First-principles data

intermetallic ScHfTi (space group P-6m2, #187) | DFT (r2SCAN) | imaginary dielectric function ε$_{2}$ (interband only) at 3 eV: 15 | imaginary dielectric function ε$_{2}$ (interband only) at 5 eV: 6.7
barium gold arsenide (BaAu$_{3}$As$_{3}$) (space group Pm-3n, #223) | r2SCAN+rVV10 | imaginary dielectric function ε$_{2}$ (interband only) at 0.5 eV: 22 | imaginary dielectric function ε$_{2}$ (interband only) at 0.75 eV: 16 | imaginary dielectric function ε$_{2}$ (interband only) at 1 eV: 11 | imaginary dielectric function ε$_{2}$ (interband only) at 1.25 eV: 12 | imaginary dielectric function ε$_{2}$ (interband only) at 1.5 eV: 21 | imaginary dielectric function ε$_{2}$ (interband only) at 2 eV: 25
Sc4Ni5Al (space group P4/mmm) | DFT (r2SCAN) | imaginary dielectric function ε$_{2}$ (interband only) at 3 eV: 12 | imaginary dielectric function ε$_{2}$ (interband only) at 5 eV: 10
intermetallic Zr$_{6}$PdAl$_{2}$ (space group P-62m, #189) | DFT (r2SCAN) | imaginary dielectric function ε$_{2}$ (interband only) at 0.5 eV: 51 | imaginary dielectric function ε$_{2}$ (interband only) at 0.75 eV: 31 | imaginary dielectric function ε$_{2}$ (interband only) at 1 eV: 23 | imaginary dielectric function ε$_{2}$ (interband only) at 1.25 eV: 19 | imaginary dielectric function ε$_{2}$ (interband only) at 1.5 eV: 24 | imaginary dielectric function ε$_{2}$ (interband only) at 2 eV: 25
intermetallic PdCu$_{2}$Au (space group Pmmn, #59) | DFT (r2SCAN) | imaginary dielectric function ε$_{2}$ (interband only) at 3 eV: 8.9 | imaginary dielectric function ε$_{2}$ (interband only) at 5 eV: 5.1
BaRhAl2 (space group Cmcm) | DFT (r2SCAN) | imaginary dielectric function ε$_{2}$ (interband only) at 0.5 eV: 64 | imaginary dielectric function ε$_{2}$ (interband only) at 0.75 eV: 52 | imaginary dielectric function ε$_{2}$ (interband only) at 1 eV: 32 | imaginary dielectric function ε$_{2}$ (interband only) at 1.25 eV: 18 | imaginary dielectric function ε$_{2}$ (interband only) at 1.5 eV: 13 | imaginary dielectric function ε$_{2}$ (interband only) at 2 eV: 7.9
intermetallic NbPd$_{6}$Au (space group P4/mmm, #123) | DFT (r2SCAN) | imaginary dielectric function ε$_{2}$ (interband only) at 0.5 eV: 25 | imaginary dielectric function ε$_{2}$ (interband only) at 0.75 eV: 24 | imaginary dielectric function ε$_{2}$ (interband only) at 1 eV: 26 | imaginary dielectric function ε$_{2}$ (interband only) at 1.25 eV: 33 | imaginary dielectric function ε$_{2}$ (interband only) at 1.5 eV: 45 | imaginary dielectric function ε$_{2}$ (interband only) at 2 eV: 40
intermetallic ScMgPdSn (space group F-43m, #216) | DFT (r2SCAN) | imaginary dielectric function ε$_{2}$ (interband only) at 3 eV: 16 | imaginary dielectric function ε$_{2}$ (interband only) at 5 eV: 11
nickel titanium germanide (Ni$_{2}$TiGe) (space group P6$_{3}$/mmc, #194) | DFT (r2SCAN) | imaginary dielectric function ε$_{2}$ (interband only) at 3 eV: 24 | imaginary dielectric function ε$_{2}$ (interband only) at 5 eV: 9.2
intermetallic Ca$_{3}$MgGa$_{3}$ (space group Cmcm, #63) | DFT (r2SCAN) | imaginary dielectric function ε$_{2}$ (interband only) at 0.5 eV: 67 | imaginary dielectric function ε$_{2}$ (interband only) at 0.75 eV: 48 | imaginary dielectric function ε$_{2}$ (interband only) at 1 eV: 33 | imaginary dielectric function ε$_{2}$ (interband only) at 1.25 eV: 27 | imaginary dielectric function ε$_{2}$ (interband only) at 1.5 eV: 21 | imaginary dielectric function ε$_{2}$ (interband only) at 2 eV: 14
intermetallic NiCu$_{3}$Ga (space group Cmcm, #63) | DFT (r2SCAN) | imaginary dielectric function ε$_{2}$ (interband only) at 3 eV: 10 | imaginary dielectric function ε$_{2}$ (interband only) at 5 eV: 7.9
lanthanum nickel telluride (La$_{5}$Ni$_{2}$Te) (space group I4/mcm, #140) | DFT (r2SCAN) | imaginary dielectric function ε$_{2}$ (interband only) at 3 eV: 9.9 | imaginary dielectric function ε$_{2}$ (interband only) at 5 eV: 7.3
AsSU (space group P4/nmm, #129) | DFT (r2SCAN) | imaginary dielectric function ε$_{2}$ (interband only) at 3 eV: 8.1 | imaginary dielectric function ε$_{2}$ (interband only) at 5 eV: 9.9
DyNi₄Au (space group F4̄3m, no. 216) | DFT (r2SCAN) | imaginary dielectric function ε$_{2}$ (interband only) at 3 eV: 8.3 | imaginary dielectric function ε$_{2}$ (interband only) at 5 eV: 6.2
CaPt3Ga2 (space group P6/mmm) | DFT (r2SCAN) | imaginary dielectric function ε$_{2}$ (interband only) at 3 eV: 5.3 | imaginary dielectric function ε$_{2}$ (interband only) at 5 eV: 5.3
ZrTi3Pd2 (space group P4mm) | DFT (r2SCAN) | imaginary dielectric function ε$_{2}$ (interband only) at 0.5 eV: 58 | imaginary dielectric function ε$_{2}$ (interband only) at 0.75 eV: 50 | imaginary dielectric function ε$_{2}$ (interband only) at 1 eV: 38 | imaginary dielectric function ε$_{2}$ (interband only) at 1.25 eV: 36 | imaginary dielectric function ε$_{2}$ (interband only) at 1.5 eV: 38 | imaginary dielectric function ε$_{2}$ (interband only) at 2 eV: 30
potassium lithium zirconium oxide (KLi$_{6}$ZrO$_{6}$) (space group R-3m, #166) | DFT (r2SCAN) | imaginary dielectric function ε$_{2}$ (interband only) at 3 eV: 0.30 | imaginary dielectric function ε$_{2}$ (interband only) at 5 eV: 0.00
intermetallic Sr$_{2}$CaPt$_{4}$In$_{3}$ (space group P-4m2, #115) | DFT (r2SCAN) | imaginary dielectric function ε$_{2}$ (interband only) at 0.5 eV: 83 | imaginary dielectric function ε$_{2}$ (interband only) at 0.75 eV: 45 | imaginary dielectric function ε$_{2}$ (interband only) at 1 eV: 23 | imaginary dielectric function ε$_{2}$ (interband only) at 1.25 eV: 21 | imaginary dielectric function ε$_{2}$ (interband only) at 1.5 eV: 16 | imaginary dielectric function ε$_{2}$ (interband only) at 2 eV: 11
MgIr2B2 (space group I4/mmm) | DFT (r2SCAN) | imaginary dielectric function ε$_{2}$ (interband only) at 0.5 eV: 2.6 | imaginary dielectric function ε$_{2}$ (interband only) at 0.75 eV: 4.4 | imaginary dielectric function ε$_{2}$ (interband only) at 1 eV: 9.5 | imaginary dielectric function ε$_{2}$ (interband only) at 1.25 eV: 14 | imaginary dielectric function ε$_{2}$ (interband only) at 1.5 eV: 17 | imaginary dielectric function ε$_{2}$ (interband only) at 2 eV: 18
calcium zinc silicide (Ca$_{2}$Zn$_{5}$Si) (space group Cmcm, #63) | DFT (r2SCAN) | imaginary dielectric function ε$_{2}$ (interband only) at 3 eV: 9.6 | imaginary dielectric function ε$_{2}$ (interband only) at 5 eV: 5.4
strontium silver germanide (SrAg$_{6}$Ge$_{2}$) (space group P4/mmm, #123) | DFT (r2SCAN) | imaginary dielectric function ε$_{2}$ (interband only) at 0.5 eV: 37 | imaginary dielectric function ε$_{2}$ (interband only) at 0.75 eV: 35 | imaginary dielectric function ε$_{2}$ (interband only) at 1 eV: 31 | imaginary dielectric function ε$_{2}$ (interband only) at 1.25 eV: 24 | imaginary dielectric function ε$_{2}$ (interband only) at 1.5 eV: 19 | imaginary dielectric function ε$_{2}$ (interband only) at 2 eV: 14
Pd3Pt2In2 (space group C2/m) | DFT (r2SCAN) | imaginary dielectric function ε$_{2}$ (interband only) at 3 eV: 9.7 | imaginary dielectric function ε$_{2}$ (interband only) at 5 eV: 6.2
intermetallic Cu$_{3}$Al (space group P4/mmm, #123) | DFT (r2SCAN) | imaginary dielectric function ε$_{2}$ (interband only) at 0.5 eV: 27 | imaginary dielectric function ε$_{2}$ (interband only) at 0.75 eV: 24 | imaginary dielectric function ε$_{2}$ (interband only) at 1 eV: 26 | imaginary dielectric function ε$_{2}$ (interband only) at 1.25 eV: 14 | imaginary dielectric function ε$_{2}$ (interband only) at 1.5 eV: 9.1 | imaginary dielectric function ε$_{2}$ (interband only) at 2 eV: 4.7
intermetallic BaMg$_{6}$Au$_{4}$ (space group P-6m2, #187) | DFT (r2SCAN) | imaginary dielectric function ε$_{2}$ (interband only) at 0.5 eV: 117 | imaginary dielectric function ε$_{2}$ (interband only) at 0.75 eV: 71 | imaginary dielectric function ε$_{2}$ (interband only) at 1 eV: 47 | imaginary dielectric function ε$_{2}$ (interband only) at 1.25 eV: 28 | imaginary dielectric function ε$_{2}$ (interband only) at 1.5 eV: 20 | imaginary dielectric function ε$_{2}$ (interband only) at 2 eV: 17
intermetallic HfTaPt$_{4}$ (space group C2/m, #12) | DFT (r2SCAN) | imaginary dielectric function ε$_{2}$ (interband only) at 3 eV: 19 | imaginary dielectric function ε$_{2}$ (interband only) at 5 eV: 12
ordered Cu$_{3}$In$_{0.2}$Al$_{0.8}$ (space group P4/mmm, #123) | DFT (r2SCAN) | imaginary dielectric function ε$_{2}$ (interband only) at 3 eV: 12 | imaginary dielectric function ε$_{2}$ (interband only) at 5 eV: 6.5
Hf2Pd4In3 (space group P-3m1) | DFT (r2SCAN) | imaginary dielectric function ε$_{2}$ (interband only) at 3 eV: 14 | imaginary dielectric function ε$_{2}$ (interband only) at 5 eV: 11
intermetallic ScTi$_{2}$Ir$_{9}$ (space group P4/mmm, #123) | DFT (r2SCAN) | imaginary dielectric function ε$_{2}$ (interband only) at 3 eV: 31 | imaginary dielectric function ε$_{2}$ (interband only) at 5 eV: 9.3
TiMnC (space group P-62m) | DFT (r2SCAN) | imaginary dielectric function ε$_{2}$ (interband only) at 3 eV: 29 | imaginary dielectric function ε$_{2}$ (interband only) at 5 eV: 10
intermetallic Sr$_{2}$Ca$_{2}$Ga$_{3}$ (space group C2/m, #12) | DFT (r2SCAN) | imaginary dielectric function ε$_{2}$ (interband only) at 0.5 eV: 44 | imaginary dielectric function ε$_{2}$ (interband only) at 0.75 eV: 34 | imaginary dielectric function ε$_{2}$ (interband only) at 1 eV: 28 | imaginary dielectric function ε$_{2}$ (interband only) at 1.25 eV: 22 | imaginary dielectric function ε$_{2}$ (interband only) at 1.5 eV: 18 | imaginary dielectric function ε$_{2}$ (interband only) at 2 eV: 13
CeNi9Si4 (space group I4/mcm) | DFT (r2SCAN) | imaginary dielectric function ε$_{2}$ (interband only) at 0.5 eV: 121 | imaginary dielectric function ε$_{2}$ (interband only) at 0.75 eV: 64 | imaginary dielectric function ε$_{2}$ (interband only) at 1 eV: 37 | imaginary dielectric function ε$_{2}$ (interband only) at 1.25 eV: 23 | imaginary dielectric function ε$_{2}$ (interband only) at 1.5 eV: 18 | imaginary dielectric function ε$_{2}$ (interband only) at 2 eV: 15
intermetallic BaPdPt$_{2}$In$_{4}$ (space group R-3m, #166) | DFT (r2SCAN) | imaginary dielectric function ε$_{2}$ (interband only) at 3 eV: 8.4 | imaginary dielectric function ε$_{2}$ (interband only) at 5 eV: 5.5